DFT results

crystal	symmetry	case	functional	result
VTl2F4	I4/mmm, No. 139	biaxial ε_∥ = -1%, (110) plane	PBEsol	magnetization M 0.40 μB/atom
BiSeCl	P21/m	-	PBE0	energy at which optical absorption first reaches 10 per micrometre 3.840 eV; optical reflectivity at a wavelength of 589 nm 21.58 %; RI at 589 nm 2.735; k (589 nm) 0.000; RI at 193 nm 1.732; k (193 nm) 2.873
Cs4Ge2Cl4IBr3	Amm2	-	HSE06	computed band-gap energy 2.35 eV
Mo6RhPd	Pm-3, No. 200	-	OFR2	density of states within about 0.2 eV of the Fermi energy 1.183 states/eV per atom
V2NiRh	Cmcm, No. 63	uniaxial [100] strain of +1%	PBEsol	density of states within about 0.2 eV of the Fermi energy 1.093 states/eV per atom; strain energy per atom 0.433 meV per atom; uniaxial tensile stress (negative in compression) 1.309 GPa
ZrTiVN4	Cmc21, No. 36	-	r2SCAN	density of states within about 0.4 eV of the Fermi energy 0.294 states/eV per atom
CdCN2 (cadmium carbodiimide)	R-3m, No. 166	biaxial ε_∥ = -2.4%, (0001) plane	PBEsol	electron band mass 0.71 mₑ
LaAlSe3	Pm-3m, No. 221	-	HLE17	density of states within about 0.2 eV of the Fermi energy 0.223 states/eV per atom
Cd7S5SeTe	R3m	at 1.5 GPa	MACE-MPA-0 (machine-learned potential)	V/N 21.8 Å³/atom
HgGeTe	P3m1, No. 156	-	LDA	V/N 24.6 Å³/atom
AsOF	P21, No. 4	biaxial ε_∥ = -0.5%, (010) plane	rev-vdW-DF2	electron band mass 1.20 mₑ
CsRb2RhO4	I-4m2, No. 119	uniaxial [001] strain of -3%	PBEsol	magnetization M 0.25 μB/atom
BaPbNCl	Pmm2, No. 25	pressurized to 3 GPa	HSE06	computed band-gap energy 0.00 eV
PtAuIn3	P2/m, No. 10	-	BLYP	density of states within about 0.2 eV of the Fermi energy 0.313 states/eV per atom
Cu2ZnSnS2Se2	Fmm2, No. 42	-	r2SCAN	bulk elastic modulus 70 GPa
Zn8S3Se4Te	P4/mmm	-	r2SCAN	D_calc 5.911 g/cm³; mean nearest-neighbour distance 2.534 angstrom; unit-cell edge length a 3.745 angstrom; unit cell dimension c 21.29 angstrom; ⟨d_NN⟩ (Zn site, 6-fold coordination) 2.653 angstrom